First-principles data

Calculations on an O atom (bonded to 2 In and 1 Ga at 1.84 to 2.13 Å) in low-density non-crystalline InGaZnO4 (mass density 4.75 g/cm³) (defect-free quenched configuration #4) with HSE06 on r²SCAN geometries (remark: such values missed their lab check; a learned potential made the glass) yield a nuclear quadrupole coupling constant C_Q of ¹⁷O of 4.77 MHz.